r²SCAN+rVV10+SOC gives a (10-10) slab of intermetallic Ti<sub>3</sub>MoAl<sub>2</sub> (P-3m1, #164) (7.7 Å thick film) a work function of 4.0 eV.
PET-OMat-S (machine-learned potential) predicts that intermetallic LaRhIn (P-62m, #189) has an energy of formation of -0.7 eV/atom.
r²SCAN+D3(BJ) predicts that antimony replacing sulfur (site 4 of 4) in TaS<sub>4</sub> (tantalum sulfide) (C2/c, #15) (6.25% Sb doping) (remark: doubtful) has a lattice constant a of 13.14 Å.
HSE12s predicts that intermetallic Au<sub>6</sub>Ag (P4/mmm, #123) has a density of states within about 0.4 eV of the Fermi level of 0.204 states/eV per atom.
DFT (r2SCAN) predicts that cadmium replacing palladium (next to 2 Mg, 4 Mn and 6 Pd) in intermetallic MgMn<sub>2</sub>Pd<sub>5</sub> (C2/m, #12) (1 out of 20) has a density of states within about 0.4 eV of the Fermi level of 0.352 states/eV per atom, a spin polarisation near the Fermi level of 1.15 %, a net spin moment of the cell of 0.176 μB and a largest spin moment on one atom of 4.211 μB.
hybrid DFT (HSE06) gives palladium replacing gold in intermetallic YAuGa<sub>6</sub> (P4/mmm, #123) (1 out of 4) a density of states within about 0.4 eV of the Fermi level of 0.238 states/eV per atom.
hybrid DFT (HSE06) predicts that the (010) surface of SrCuBiS3 (P21/m) (7.9 Å film) has a calculated smallest direct gap of 2.157 eV.
DFT (r2SCAN) gives a (001) slab of intermetallic Pt<sub>6</sub>Ni<sub>5</sub>Zn (Immm, #71) (5.7 Å thick film) (remark: doubtful) a work function of 5.2 eV.
hybrid DFT (HSE06) predicts that a (10-10) slab of intermetallic BaAg<sub>2</sub>Al (R-3m, #166) (7.9 Å thick film) (remark: doubtful: it includes the strain energy of another functional's geometry) has a surface energy of 0.8 J/m2.
DFT (PBEsol) predicts that a neutral palladium antisite on the gallium site in intermetallic ScPd<sub>2</sub>AgGa<sub>2</sub> (P-3m1, #164) (36 atoms per supercell) has a density of states within about 0.4 eV of the Fermi level of 0.439 states/eV per atom.
DFT (PBEsol) gives intermetallic Ba<sub>2</sub>RhNi<sub>2</sub> (R-3m, #166) (remark: without LO-TO splitting) a top optical phonon of 232 cm-1.
DFT (PBEsol) predicts that nickel replacing indium in CuAl2-type AgIn<sub>2</sub> (1 out of 16) has a density of states within about 0.4 eV of the Fermi level of 0.394 states/eV per atom.
r²SCAN+D3(BJ)-ATM predicts that a (11-20) slab of RbScS<sub>2</sub> (rubidium scandium sulfide) (R-3m, #166) (11.4 Å thick film) has an ionization energy of 4.5 eV.
hybrid DFT (HSE06) predicts that a neutral O interstitial in Nb5Au2 (I4/mmm) (35-atom cell, Nb-rich) (remark: doubtful: it includes the strain energy of another functional's geometry) has a defect formation energy of -3.9 eV.
HSE12 gives a slab cut parallel to the (11-20) plane of KScSe<sub>2</sub> (potassium scandium selenide) (~14 Å thick, indexed on the ordered crystal's axes) an ionization energy of 5.1 eV.
DFT (PBEsol) gives a neutral Ca interstitial in Ca2Ag (Pnma) (24-atom cell, Ca-rich) a defect formation energy of 1.5 eV.
hybrid DFT (HSE06) gives a (10-10) film of Ni6Zn2Ge (about 12 Å thick (on the ordered crystal's own axes), with Pd for the outermost Ni) a calculated band gap of 0.0 eV.
SevenNet-l3i5+D3(BJ) (machine-learned potential) predicts that a two-dimensional (2D) nanosheet of In<sub>3</sub>GaTe<sub>3</sub>Se has an energy of formation of -0.2 eV/atom.
hybrid DFT (HSE06) gives the (010) surface of Ti3Pt2PdZn2Al (Amm2) (19.3 Å film) (remark: doubtful: it includes the strain energy of another functional's geometry) a surface energy of 2.3 J/m2.
DFT (PBEsol) gives the (100) surface of In4S3Se3 (C2) (14.7 Å film) an electron affinity of 5.4 eV.
DFT (PBEsol) gives phosphorus replacing sulfur in MgS (magnesium monosulfide) (P4<sub>2</sub>/mnm, #136) (1 out of 16) a net spin moment of the cell of 0.999 μB and a largest spin moment on one atom of 0.307 μB.
HSE06+D3(BJ) predicts that tellurium replacing selenium (next to 3 W) in TaWS<sub>2</sub>Se<sub>2</sub> (R3m, #160) (1 out of 8) (remark: doubtful: the average over energy may be far from the value at the Fermi level itself, and can even change the other way) has a density of states within about 0.4 eV of the Fermi level of 0.264 states/eV per atom.
MACE-MPA-0 (machine-learned potential) predicts that intermetallic VZnPt<sub>7</sub> (Imm2, #44) has a volume of 15 Å³/atom.
DFT (r2SCAN) predicts that a neutral vacancy on the boron sublattice (site 2 of 2) in InB<sub>4</sub>Sb<sub>5</sub> (Cm, #8) (30-atom supercell, referenced to the pure elements) has a defect formation energy of 0.5 eV.
DFT (PBEsol) predicts that As substituting for Fe in L12 Fe3Pt (Pm-3m) (1 in 24) has a lattice constant a of 3.678 Å, a mean distance from the doped site to its 12 nearest neighbours of 2.632 Å and a change in volume per atom of 0.337 %.
DFT (r2SCAN) gives intermetallic Ru<sub>2</sub>PtNiAl<sub>4</sub> (R-3m, #166) a calculated band gap of 0.0 eV.
HISS predicts that a (110) slab of intermetallic ZrAg<sub>2</sub>In (Fm-3m, #225) (9.5 Å thick film) has a density of states within about 0.2 eV of the Fermi level of 0.502 states/eV per atom.
DFT (r2SCAN) gives cobalt replacing nickel in intermetallic ScNi<sub>4</sub>Cd (F-43m, #216) (1 out of 16) (remark: doubtful: two programs disagree under PBEsol) a largest spin moment on one atom of 1.737 μB.
MS-PBEl gives cadmium replacing palladium in Sr<sub>2</sub>PdNiAs<sub>4</sub> (strontium palladium nickel arsenide) (Pm, #6) (1 out of 4) (remark: doubtful: the average over energy may be far from the value at the Fermi level itself, and can even change the other way) a density of states within about 0.4 eV of the Fermi level of 0.398 states/eV per atom.
DFT (r2SCAN) predicts that a (11-20) slab of Ti<sub>2</sub>VMoC<sub>4</sub> (titanium vanadium molybdenum carbide) (R3m, #160) (7.5 Å thick film) has a work function of 4.0 eV.
mBEEF predicts that intermetallic TaW<sub>3</sub>Mo<sub>2</sub> (P4/mmm, #123) has a density of states within about 0.4 eV of the Fermi level of 0.450 states/eV per atom.
DFT (PBEsol) gives Al<sub>6</sub>As<sub>5</sub>Se (C2/m, #12) an energy of formation of -0.3 eV/atom.